First-principles data

## interstitial H near the interface of amorphous Al2O3 on bixbyite In2O3(001), 4.9 Å into the amorphous Al2O3 from interface 2, bonded to 1 O at charge +1, bonded to 2 Al at charge -1
HISS results
remark: one site in one model; a metastable level in HSE06; its depth differs with its charge; the same calculation in HSE06 missed its lab check
0/-1 thermodynamic transition level with respect to the VBM of bixbyite In2O3: 2.97 eV